Calculated properties

Crystal & Method & Remark & Result \\
\hline
non-crystalline Te38Se36Ga26 & r2SCAN+rVV10 & a learned potential made the glass & mass per unit volume 5.107 g/cm^3; modulus of elasticity 23.515 GPa; CN_avg 2.847; average bond length 2.563 Å; formation energy relative to the pure elements -0.309 eV/atom \\
non-crystalline SiO2–Al2O3–MgO (63.3 mol% SiO2, 13 mol% Al2O3, 23.7 mol% MgO) & r2SCAN+rVV10 & a learned potential made the glass & volumetric mass density 2.59 g/cm^3 \\
non-crystalline Si0.92Ca0.08O0.33N1.06 & r2SCAN+rVV10 & a learned potential made the glass & volumetric mass density 2.95 g/cm^3 \\
amorphous Hf46La39Ta15 oxide & r2SCAN+rVV10 & a learned potential made the glass & volumetric mass density 7.91 g/cm^3 \\